Calculated properties

With r2SCAN+rVV10, we obtain for Sr3AsN in P21/m a hole effective mass along b of 0.53 m_e, an effective mass of holes at an angle of 2° to [101] of 14 m_e and an effective mass of holes at an angle of 6° to [10−1] of 41 m_e.